{"formula": "CuMgO2", "sg": "#141", "xc": "r2SCAN+U", "NN Cu–O separation [Å]": 2.02, "NN Mg–O separation [Å]": 2.02}